Task: estimate the optB88-vdW//rev-vdW-DF2 result for *MoO$_{2}$I → *MoOI + *O over Mo(321) (remark: this method puts whole depositions too far uphill).
Answer: ΔE$_{r}$ (each adsorbed species calculated separately) -0.77 eV